First-principles data

Task: estimate the HSE06 on r2SCAN+rVV10 geometries result for an antiparallel MoS2/WS2 van der Waals bilayer with stacking sequence AbA/CbC (bottom layer first) (sites lettered from the bottom, anions in capitals, strained to a common lattice, in an applied vertical field D/ε0, positive upward, atoms held fixed, steps are vacuum above minus below, without the applied field's own drop) (remark: not checked against measurements).
Answer: ΔV at D/ε_0 = -2 V/nm -1996.4 mV, ΔV at D/ε_0 = 0 V/nm 21.7 mV and ΔV at D/ε_0 = 2 V/nm 2040.5 mV

Q: What does HSE06 on r2SCAN+rVV10 geometries give for a parallel bilayer of GaS in AbbA BccB stacking (sites lettered from the bottom, anions in capitals, in an applied vertical field D/ε0, positive upward, atoms held fixed, steps are vacuum above minus below, without the applied field's own drop) (remark: not checked against measurements)?
A: The ΔV at D/ε_0 = -2 V/nm is -2464.7 mV, the ΔV at D/ε_0 = 0 V/nm is -7.0 mV and the ΔV at D/ε_0 = 2 V/nm is 2450.6 mV.

Q: What does rev-vdW-DF2 give for a 4-layer stack of H-MoTe2 in AbA BcB CaC AbA stacking (anions in capital letters, lowest plane first, field D/ε0 applied along the stacking axis, positive bottom to top, atoms not allowed to move, steps give the vacuum over the slab relative to that under it, omitting the drop the field alone would produce) (remark: not checked against measurements)?
A: The ΔV at D/ε_0 = -2 V/nm is -5295.5 mV, the ΔV at D/ε_0 = -1 V/nm is -2734.8 mV, the ΔV at D/ε_0 = -0.4 V/nm is -1199.7 mV, the ΔV at D/ε_0 = 0 V/nm is -175.8 mV, the ΔV at D/ε_0 = 0.4 V/nm is 848.1 mV and the ΔV at D/ε_0 = 1 V/nm is 2383.5 mV.

Q: What does LDA give for a van der Waals stack of 3 MoS2 monolayers in AbA/BcB/AbA registry (anions in capital letters, lowest plane first, field D/ε0 applied along the stacking axis, positive bottom to top, atoms not allowed to move, steps give the vacuum over the slab relative to that under it, omitting the drop the field alone would produce) (remark: not checked against measurements)?
A: The ΔV at D/ε_0 = -2 V/nm is -3119.8 mV, the ΔV at D/ε_0 = -1 V/nm is -1560.0 mV, the ΔV at D/ε_0 = -0.4 V/nm is -624.0 mV, the ΔV at D/ε_0 = 0 V/nm is 0.0 mV, the ΔV at D/ε_0 = 0.4 V/nm is 624.0 mV and the ΔV at D/ε_0 = 1 V/nm is 1560.0 mV.

Q: What does LDA give for a 4-layer stack of BN in Ab Bc Ca Ab stacking (anions in capital letters, lowest plane first, field D/ε0 applied along the stacking axis, positive bottom to top, atoms not allowed to move, steps give the vacuum over the slab relative to that under it, omitting the drop the field alone would produce) (remark: not checked against measurements)?
A: The ΔV at D/ε_0 = -2 V/nm is -1217.9 mV, the ΔV at D/ε_0 = -1 V/nm is -386.1 mV, the ΔV at D/ε_0 = -0.4 V/nm is 113.0 mV, the ΔV at D/ε_0 = 0 V/nm is 446.1 mV, the ΔV at D/ε_0 = 0.4 V/nm is 779.2 mV and the ΔV at D/ε_0 = 1 V/nm is 1279.2 mV.

Task: estimate the LDA result for a 3-layer stack of InSe in AbbA CaaC AbbA stacking (sites lettered from the bottom, anions in capitals, in an applied vertical field D/ε0, positive upward, atoms held fixed, steps are vacuum above minus below, without the applied field's own drop) (remark: not checked against measurements).
Answer: ΔV at D/ε_0 = -2 V/nm -4378.7 mV, ΔV at D/ε_0 = -1 V/nm -2190.6 mV, ΔV at D/ε_0 = -0.4 V/nm -876.2 mV, ΔV at D/ε_0 = 0 V/nm 0.0 mV, ΔV at D/ε_0 = 0.4 V/nm 876.2 mV and ΔV at D/ε_0 = 1 V/nm 2190.6 mV

Q: What does HSE06 on r2SCAN+rVV10 geometries give for an AcBbA BcCaB-stacked α-In2Se3 bilayer with the fourfold-coordinated sides facing inward (anions in capital letters, lowest plane first, field D/ε0 applied along the stacking axis, positive bottom to top, atoms not allowed to move, steps give the vacuum over the slab relative to that under it, omitting the drop the field alone would produce) (remark: not checked against measurements)?
A: The ΔV at D/ε_0 = -2 V/nm is -3338.4 mV, the ΔV at D/ε_0 = 0 V/nm is 1.3 mV and the ΔV at D/ε_0 = 2 V/nm is 3340.9 mV.

Q: What does r2SCAN+rVV10 give for an α-In2Se3-type monolayer of Ga2S3 in its polar form (the polar form is taken with its fourfold metal below and sixfold above, in an applied vertical field D/ε0, positive upward, atoms held fixed, steps are vacuum above minus below, without the applied field's own drop) (remark: not checked against measurements)?
A: The ΔV at D/ε_0 = -2 V/nm is -3070.0 mV, the ΔV at D/ε_0 = -1 V/nm is -2333.2 mV, the ΔV at D/ε_0 = -0.4 V/nm is -1891.1 mV, the ΔV at D/ε_0 = 0 V/nm is -1596.5 mV, the ΔV at D/ε_0 = 0.4 V/nm is -1302.2 mV and the ΔV at D/ε_0 = 1 V/nm is -858.8 mV.

Task: estimate the HSE06 on r2SCAN+rVV10 geometries result for a van der Waals stack of 3 WSe2 monolayers in AbA/BcB/AbA registry (anions in capital letters, lowest plane first, field D/ε0 applied along the stacking axis, positive bottom to top, atoms not allowed to move, steps give the vacuum over the slab relative to that under it, omitting the drop the field alone would produce) (remark: not checked against measurements).
Answer: ΔV at D/ε_0 = -2 V/nm -3300.8 mV, ΔV at D/ε_0 = 0 V/nm 0.0 mV and ΔV at D/ε_0 = 2 V/nm 3300.9 mV

Task: estimate the rev-vdW-DF2 result for a stack of two α-In2Se3-type In2S3 quintuple layers in the AbBcA BaCcB configuration with their tetrahedrally coordinated sides at the outer surfaces (anions in capital letters, lowest plane first, field D/ε0 applied along the stacking axis, positive bottom to top, atoms not allowed to move, steps give the vacuum over the slab relative to that under it, omitting the drop the field alone would produce) (remark: not checked against measurements).
Answer: ΔV at D/ε_0 = -2 V/nm -3179.5 mV, ΔV at D/ε_0 = -1 V/nm -1584.0 mV, ΔV at D/ε_0 = -0.4 V/nm -627.0 mV, ΔV at D/ε_0 = 0 V/nm 10.9 mV, ΔV at D/ε_0 = 0.4 V/nm 648.8 mV and ΔV at D/ε_0 = 1 V/nm 1605.8 mV